DFT results

Task: estimate the r2SCAN result for B on Al's site next to interstitial H in wurtzite AlN (P63mc) (charge -1, Cs symmetry, local vibrational mode: the highest of 5, mainly a stretch of B-H).
Answer: harmonic wavenumber 2423 cm-1, harmonic wavenumber (D in place of the defect's H) 1762 cm-1 and harmonic wavenumber (¹⁰B in place of ¹¹B at the defect's B) 2429 cm-1